Nb3VS10 (Pm) was studied in r²SCAN+D3(BJ), where its average nearest-neighbor distance for vanadium atoms equals 2.045 angstrom and its average nearest-neighbor distance for niobium atoms equals 2.157 angstrom.